Calculated properties

formula  symmetry  system  functional  result
BaMn₂As₂  No. 139  -  DFT-r2SCAN  density-of-states mass of the electrons 0.64 mₑ; electron mass in the lightest direction 0.29 mₑ; electron mass in the heaviest direction 0.97 mₑ; electrons' distance to the next band at their edge 0.46 eV; density-of-states mass of the holes 1.69 mₑ; hole mass in the lightest direction 0.48 mₑ
CsRuPt₃P₂  No. 129  -  DFT-r2SCAN  net magnetic moment 0.0 μB/atom
LuMgIn  No. 189  -  phonons alone in r²SCAN, at 300 K  mean free path of electrons at 300 K in r2SCAN 26.0 nm
Ca₂ScAsS₂  No. 139  -  a calculation of effective masses (r²SCAN on HSE06's structure, without spin-orbit coupling)  distance from the holes' edge to the other spin's 0.00 eV; mean mass of the heavier carrier in r2SCAN 0.16 mₑ
Ag4CuI4Br  I-4  -  DFT-r2SCAN  theoretical least direct gap 1.47 eV
ScWC2  P63/mmc  -  DFT-PBEsol  volume 11 Å³/atom
Ca₄Tl₃H₂  No. 139  -  r²SCAN+rVV10, from the Fermi surface  mean plasma frequency 4.89 eV
AgBa₂PF₂  No. 194  -  DFT-r2SCAN  volume 23 Å³/atom
NaLiPdTe2  Cmc21  -  DFT-r2SCAN  formation energy -0.8 eV/atom
ThFe₂Si₂  No. 139  -  r²SCAN, from the optical spectrum  plasma energy of the free electrons 2.57 eV
LiTaWO₄  No. 6  temperature: 300  Boltzmann equation in PET-MAD, on a structure that the potential relaxed and DFT didn't  mean lattice thermal conductivity at 300 K by the Boltzmann equation in a learned potential 22.90 W/(m K); lattice thermal conductivity in its best direction at 300 K by the Boltzmann equation in a learned potential 34.27 W/(m K); lattice thermal conductivity in its worst direction at 300 K by the Boltzmann equation in a learned potential 2.33 W/(m K); ratio of the best direction's lattice thermal conductivity to the worst's at 300 K by the Boltzmann equation in a learned potential 14.72; mean lattice thermal conductivity with one isotope of each element at 300 K by the Boltzmann equation in a learned potential 23.10 W/(m K); mean width of the phonons, as a share of their frequency, at 300 K by the Boltzmann equation in a learned potential 2.9 %
3R-MoSeS  R3m  -  r²SCAN+D4  net magnetic moment 0.0 μB/atom